Calculations on hexagonal Li2SeS (space group P6_3mc) with WC (remark: doubtful: it includes the strain energy of another functional's geometry) yield a ΔE_mix vs. P63/mmc LiS and P63/mmc LiSe of 12.98 meV per atom.